When an O vacancy with added H near the interface of monoclinic HfO2(001) on amorphous SiO2 (0.6 Å into the amorphous SiO2 from interface 1) is calculated with r2SCAN meta-GGA (remark: one site in one model; the passivant doesn't stay bonded at the defect; this method missed its lab check), the d(O-H), q = +3 is 1.006 Å, the harmonic O-H stretching-mode wavenumber (q = +3) is 2899 1/cm, the anharmonic O–H stretching frequency, charge state +3 is 2486 1/cm, the harmonic ν(O-D) at q = +3 is 2110 1/cm and the anharmonic O-D stretch wavenumber at charge state +3 is 1893 1/cm.